Calculated properties

crystal; system; theory; remark; copper 2p3/2 electron binding energy below the Fermi level after calibration against a single experimental peak [eV]; copper 2p3/2 core-electron binding energy shift (ΔCEBE) from the same level in the substrate [eV]; ΔBE_initial(Cu 2p3/2) vs. substrate peak [eV]; ΔBE_final(Cu 2p3/2) vs. substrate peak [eV]
clean Cu(111); "surface Cu atom (bonded to 9 Cu, and to I of the adsorbate; level with the adsorbate-free surface's top heavy atom; one of 2 alike) beside intact adsorbed CH3I, coverage = 1.14/nm2"; r2SCAN ΔSCF on r2SCAN+rVV10 geometries; its lab check passed, but had no case like this; 932.69; -0.11; -0.21; 0.10